Calculated properties

Crystal; Case; Functional; Remark; Result
amorphous SiO2 with 4.1 OH per nm²; "reaction [C11H19O2]* + RuO4 → [C11H19O2]O2RuO2* at a full inhibitor layer of 2,2,6,6-tetramethyl-3,5-heptanedione (enol) (bound by Hthd + OH* → C11H19O2* + H2O; 1.4 per nm²), less one molecule per cell,, 1.45 nm² cell"; r²SCAN+rVV10; "not checked against measurements; an unconfirmed saddle; one patch of a glass that a learned potential made; the slab has a lower form"; "saddle-point energy relative to the isolated reactants -0.18 eV; activation barrier from the adsorbed state 0.43 eV"
amorphous Si3N4, surface groups: 4.3 NH2/nm² + 4.3 NH/nm²; "reaction [C5H7O2]* + Ru(EtCp)(dmpd) → dmpd* + [C5H7O2]Ru(EtCp) (Ru(EtCp)(dmpd) = (2,4-dimethylpentadienyl)(ethylcyclopentadienyl)ruthenium) at a full inhibitor layer of acetylacetone (enol) (bound by Hacac + NH2* → C5H7O2* + NH3; 3.4 per nm²), 1.16 nm² cell"; optB88-vdW//r²SCAN+rVV10; "not checked against measurements; a structure isn't fully relaxed; from a constrained structure, not a true saddle; its edge-sharing tetrahedra may be unusually reactive; one patch of a glass that a learned potential made; the slab has a lower form"; "saddle-point energy relative to the isolated reactants 7.17 eV; activation barrier from the adsorbed state 8.11 eV"
clean Ru(0001); "reaction HfCp(NMe2)3 → Hf(C5H5)(NMe2)2* + NMe2* (HfCp(NMe2)3 = (cyclopentadienyl)tris(dimethylamido)hafnium) at a full inhibitor layer of 1-hexyne (bound by BuCCH → C6H9* + ½ H2; 6.3 per nm²), 1.57 nm² cell"; r²SCAN+rVV10; "not checked against measurements; a surface atom is drawn up, over an unknown barrier; from a constrained structure, not a true saddle"; "saddle-point energy relative to the isolated reactants 9.17 eV; activation barrier from the adsorbed state 9.80 eV; change in transition-state energy on inhibition, inhibited minus uninhibited, most favourable site on each surface 11.66 eV"
clean W(110); "reaction Mo(cht)(CO)3 → C10H7MoO3* + H* (by C-H scission; Mo(cht)(CO)3 = tricarbonyl(cycloheptatriene)molybdenum) at a full inhibitor layer of bis(dimethylamino)dimethylsilane (bound by SiMe2(NMe2)2 → SiC4H12N* + C2H6N*; 1.3 per nm²), 1.48 nm² cell"; r²SCAN+rVV10; "not checked against measurements; the inhibitors move aside, over an unknown barrier; the top may be a constrained point on the way into the layer"; "saddle-point energy relative to the isolated reactants 0.80 eV; change in transition-state energy on inhibition, inhibited minus uninhibited, most favourable site on each surface 6.91 eV"
non-crystalline Al2O3 with 7.2 surface OH groups per square nanometer; "reaction O-H* + MoO2Br2 → O-MoO2Br* + HBr at a full inhibitor layer of acetylacetone (enol) (bound by Hacac + OH* → C5H7O2* + H2O; 3.6 per nm²), less one molecule per cell,, 1.11 nm² cell"; rev-vdW-DF2//r²SCAN+rVV10; "not checked against measurements; an unconfirmed saddle; one patch of a glass that a learned potential made; the slab has a lower form"; "saddle-point energy relative to the isolated reactants -0.32 eV; activation barrier from the adsorbed state 0.47 eV; change in transition-state energy on inhibition, inhibited minus uninhibited, most favourable site on each surface 0.43 eV"